Computed values

| crystal | symmetry | theory | calculated electronic band gap [eV] |
|---|---|---|---|
| orthorhombic SrSc₂S₄ | Pnma, no. 62 | HSE06 | 2.3 |
| tetragonal Sr₃LaSbTe₃ | P4/mmm, no. 123 | HSE06 | 0.7 |